additional Cl atom in a-Ta2N, in one cell, at the highest saddle of the easiest endless path, with nearby atoms Ta 2.37, Ta 2.37, Ta 2.37, Ta 2.38, Ta 2.63, Ta 2.78 Å away by DFT-r2SCAN (remark: a learned potential made the glass; no mode is imaginary here, as the unstable one also moves the host) => vibrational frequency of Cl in the fixed host (lowest of three modes) 199 cm⁻¹, vibrational frequency of Cl in the fixed host (middle of three modes) 350 cm⁻¹, vibrational frequency of Cl in the fixed host (highest of three modes) 412 cm⁻¹
atomic Cl on the stepped Ir(211) surface, Cl areal density 1.4 nm⁻², minimum-energy site by rev-vdW-DF2 => vibrational frequency of Cl in the fixed host (lowest of three modes) 65 cm⁻¹, vibrational frequency of Cl in the fixed host (middle of three modes) 182 cm⁻¹, vibrational frequency of Cl in the fixed host (highest of three modes) 276 cm⁻¹
transition state for diffusion of Cl into the Al-terminated θ-CuAl2(001) surface, Cl areal density 1.4 nm⁻², path endpoints: lowest-energy subsurface sites ≤ 2.15 Å and 2.15–4.3 Å deep by rev-vdW-DF2 => vibrational frequency of Cl in the fixed host (lower of two modes across the path) 137 cm⁻¹, vibrational frequency of Cl in the fixed host (higher of two modes across the path) 273 cm⁻¹
additional Cl atom in a-Ta36Si14N50, in one cell, at the most stable site, with nearby atoms Ta 2.49, Si 2.63, N 2.67, N 2.73, N 2.74, N 2.78, Ta 2.79, N 2.83, N 2.84, Ta 2.84 Å away by DFT-r2SCAN (remark: a learned potential made the glass) => vibrational frequency of Cl in the fixed host (lowest of three modes) 217 cm⁻¹, vibrational frequency of Cl in the fixed host (middle of three modes) 269 cm⁻¹, vibrational frequency of Cl in the fixed host (highest of three modes) 324 cm⁻¹
Cl adsorbed on Al/Ni-terminated NiAl(110), Cl areal density 1.4 nm⁻², minimum-energy site by rev-vdW-DF2 => vibrational frequency of Cl in the fixed host (lowest of three modes) 81 cm⁻¹, vibrational frequency of Cl in the fixed host (middle of three modes) 100 cm⁻¹, vibrational frequency of Cl in the fixed host (highest of three modes) 217 cm⁻¹
Cl at a subsurface interstitial site of Cu(111), 2.0 Cl nm⁻², minimum-energy site for 2.15 Å ≤ depth ≤ 4.3 Å by rev-vdW-DF2 (remark: a whole plane shifted sideways, so it may depend on the slab's size; metastable, as a structure with a displaced host atom lies lower) => vibrational frequency of Cl in the fixed host (lowest of three modes) 181 cm⁻¹, vibrational frequency of Cl in the fixed host (middle of three modes) 182 cm⁻¹, vibrational frequency of Cl in the fixed host (highest of three modes) 219 cm⁻¹